Computed values

MACE-MPA-0 (machine-learned potential) run on HIrS₂ (R3m) (remark: doubtful: it relaxed to a cell whose proportions differ from the given one's by over 8%) finished: ΔH_f = -0.3 eV atom⁻¹
DFT (PBEsol) run on InCdAsS (R3m) finished: ΔH_f = -0.4 eV atom⁻¹
PET-OMAD-S (machine-learned potential) run on Ge3Si (P3m1) finished: ΔH_f = 0.0 eV atom⁻¹
optPBE-vdW run on V₂Ta₂C₃ (R3m) finished: ΔH_f = -0.5 eV atom⁻¹
WC run on TaNbCo2Si2 (P-4m2) finished: ΔH_f = -0.7 eV atom⁻¹
rev-vdW-DF2 run on CaSrBaS₃ (C2/m) finished: ΔH_f = -2.3 eV atom⁻¹
SCAN+rVV10 run on Au₂PtBa₃Sb₃ (R32) finished: ΔH_f = -1.1 eV atom⁻¹
MS0 run on GaIr₂Hf (I4/mmm) finished: ΔH_f = -0.8 eV atom⁻¹
DFT-LDA run on La4Te2Se2HF3 (Cm) (remark: doubtful: it includes the strain energy of another functional's geometry) finished: ΔH_f = -2.6 eV atom⁻¹
OFR2 run on HfAuAl (F-43m) finished: ΔH_f = -0.6 eV atom⁻¹
optB86b-vdW run on AsTeS2 (P1) (remark: doubtful: it includes the strain energy of another functional's geometry) finished: ΔH_f = -0.1 eV atom⁻¹
DFT (PBEsol) run on PdPtNi₂ (P4/mmm) finished: ΔH_f = 0.0 eV atom⁻¹
PET-MAD-S 1.6 (machine-learned potential) run on BiLaLi₂Te₄ (P2/m) finished: ΔH_f = -1.1 eV atom⁻¹
r2SCAN meta-GGA run on cesium lithium sulfate (F4̄3m) finished: ΔH_f = -2.1 eV atom⁻¹
MACE-MPA-0 (machine-learned potential) run on PdPtZr₂ (Amm2) finished: ΔH_f = -0.9 eV atom⁻¹
DFT (PBEsol) run on NbTlBa₂O₆ (I4/m) finished: ΔH_f = -2.4 eV atom⁻¹
rMS-RPBEl run on KRbSeS (P3m1) finished: ΔH_f = -0.9 eV atom⁻¹
AM05 run on ZnCuLaGe₂ (I4̄m2) finished: ΔH_f = -0.5 eV atom⁻¹
SCAN run on Bi₃Mg₂As (C2) finished: ΔH_f = -0.1 eV atom⁻¹
PET-OMat-S (machine-learned potential) run on Pd₂YZn (P4/mmm) finished: ΔH_f = -0.7 eV atom⁻¹
DFT (PBEsol) run on InTiPt6 (P4/mmm) finished: ΔH_f = -0.7 eV atom⁻¹
r2SCAN meta-GGA run on LaBa₃ (P6̄m2) finished: ΔH_f = 0.1 eV atom⁻¹
rVV10 run on GaCd₂NaSe₂S₂ (Fmm2) (remark: doubtful: it includes the strain energy of another functional's geometry) finished: ΔH_f = -0.8 eV atom⁻¹
PET-OMAD-S (machine-learned potential) run on Bi₂Ba₂S₅ (C2/m) finished: ΔH_f = -1.1 eV atom⁻¹
HSE06 hybrid DFT run on InPt₂Ti₂Sb (I4̄2d) finished: ΔH_f = -0.9 eV atom⁻¹
DFT-LDA run on BaSrMgAs2 (Cmc21) finished: ΔH_f = -1.2 eV atom⁻¹
DFT (PBEsol) run on NbCuZn (Cmcm) finished: ΔH_f = 0.0 eV atom⁻¹
r2SCAN meta-GGA run on SnZrTiSe₆ (R3) (remark: doubtful: it includes the strain energy of another functional's geometry) finished: ΔH_f = -1.0 eV atom⁻¹
DFT (PBEsol) run on PdAu5 (Cmmm) finished: ΔH_f = -0.1 eV atom⁻¹
BEEF-vdW run on ZrTi2CdIn2 (I4/mmm) finished: ΔH_f = -0.1 eV atom⁻¹
HSE06 hybrid DFT run on Nb₂Ge₃ (I4/mmm) finished: ΔH_f = -0.2 eV atom⁻¹
DFT (PBEsol) run on BiAgO₂ (R3̄m) finished: ΔH_f = -0.7 eV atom⁻¹